With r²SCAN, we obtain for a Ca9Ge2S8(20-1) slab [P2] an ionization potential (IP) of 3.25 eV. With r²SCAN, we obtain for a SbAs3O9(011) slab [P2_1/c] an ionization potential (IP) of 8.08 eV. Calculations on a dialuminum tritelluride(0001) slab [P-3m1] with r2SCAN+rVV10 yield an ionization potential (IP) of 5.10 eV. Calculations on the (110) surface of SiB3 [Imma] with r²SCAN yield an ionization potential (IP) of 5.05 eV. With r2SCAN+rVV10, we obtain for the (0001) surface of CdCl2 [P-3m1] an ionization potential (IP) of 8.34 eV. Calculations on a Ba4W3S7(100) slab [Fm-3m] with r²SCAN yield an ionization potential (IP) of 2.91 eV. With r²SCAN, we obtain for a BaTbCuTeS2(101) slab [Pnma] (remark: 4f levels left out) an ionization potential (IP) of 4.68 eV. Calculations on a Cu2TiO3(110) slab [P4/mmm] with r²SCAN yield an ionization potential (IP) of 5.19 eV. Calculations on a LaYI2Cl4(0001) slab [R32] with r²SCAN yield an ionization potential (IP) of 7.25 eV. With r²SCAN, we obtain for an In3TaTe4(110) slab [I-43m] an ionization potential (IP) of 5.03 eV. Calculations on a Na6HfSn2S9(30-1) slab [C2/m] with r2SCAN+rVV10 yield an ionization potential (IP) of 5.57 eV. With r²SCAN, we obtain for an ordered Ga0.75Al0.25N(102) slab [I-42m] an ionization potential (IP) of 5.93 eV. Calculations on a CaCdO2(110) slab [P4/mmm] with r²SCAN yield an ionization potential (IP) of 4.20 eV. Calculations on a barium zinc oxide(01-12) slab [P3_121] with r²SCAN yield an ionization potential (IP) of 4.48 eV. Calculations on the (100) surface of hafnon (hafnium(IV) silicate) with r2SCAN+rVV10 yield an ionization potential (IP) of 7.81 eV. Calculations on the (10-2) surface of Na6(BO4)(BO3) [P-1] with r²SCAN yield an ionization potential (IP) of 3.69 eV. With r²SCAN, we obtain for a Li2MgCl4(100) slab [Fd-3m] an ionization potential (IP) of 8.18 eV. With r2SCAN+U+rVV10, we obtain for a CrOF(001) slab [Pmmn] an ionization potential (IP) of 7.41 eV. Calculations on the (011) surface of Cu(HSO4)2 [P21/c] with r2SCAN+U yield an ionization potential (IP) of 8.68 eV. With r2SCAN+U+rVV10, we obtain for a Fe2Cr3O12(01-12) slab [R-3] an ionization potential (IP) of 8.40 eV. With r2SCAN+rVV10, we obtain for a CdVO3Cl(100) slab [Pnma] an ionization potential (IP) of 6.85 eV. Calculations on an AcTaO4(001) slab [I4_1/a] with r²SCAN yield an ionization potential (IP) of 6.85 eV. With r²SCAN, we obtain for a MgGeV2O8(112) slab [C2/m] an ionization potential (IP) of 8.12 eV. With r2SCAN+U+rVV10, we obtain for a Mn2Ti2F15(001) slab [P2_1] an ionization potential (IP) of 10.36 eV. With r2SCAN+rVV10, we obtain for a TlIn2F7(101) slab [Immm] an ionization potential (IP) of 8.13 eV. With r²SCAN, we obtain for the (001) surface of MoO3 [P4/nmm] an ionization potential (IP) of 7.55 eV. In experiments on MoO3 (Pnma), the ionisation energy is 9.5 eV. Calculations on a CaY2O4(001) slab [Pnma] with r²SCAN yield an ionization potential (IP) of 6.03 eV. Calculations on a Si4ON4H2(100) slab [Cmc2_1] with r2SCAN+D4 yield an ionization potential (IP) of 6.85 eV. With r2SCAN+D4, we obtain for the (010) surface of TiS5 [Cmcm] an ionization potential (IP) of 5.44 eV. Calculations on the (001) surface of Al3VO6 [P2/c] with r2SCAN+U yield an ionization potential (IP) of 4.79 eV. With r²SCAN, we obtain for a bismuth vanadium tetraoxide(001) slab [P-4] an ionization potential (IP) of 7.48 eV. Calculations on a Ca3CdO4(31-1) slab [C2/m] with r²SCAN yield an ionization potential (IP) of 4.42 eV.